Simulation summary

With TASK, we obtain for CrB-type BNb (#63) (remark: not checked against measurements) a ballistic conductance per unit area across the (001) plane of 0.573 ×10¹⁵ S/m², a ballistic conductance per unit area across the (100) plane of 0.449 ×10¹⁵ S/m², a ballistic conductance per unit area across the (010) plane of 0.561 ×10¹⁵ S/m², a ballistic conductance per unit area across the (110) plane of 0.464 ×10¹⁵ S/m², a ballistic conductance per unit area across the (101) plane of 0.500 ×10¹⁵ S/m² and a ballistic conductance per unit area across the (011) plane of 0.573 ×10¹⁵ S/m².
Calculations on dissociative electron ionisation of isolated Rh(CO)₂ (products: Rh(CO), CO⁺, 2 e⁻) with r2SCAN-D4//ωB97X-D3(BJ) (remark: not checked against measurements) yield a minimum energy thermochemically required for the reaction at 0 K of 15.75 eV.